DFT results

CNCl (space group No. 59) by HSE06+D3 => magnetic moment 0.00 μ_B/atom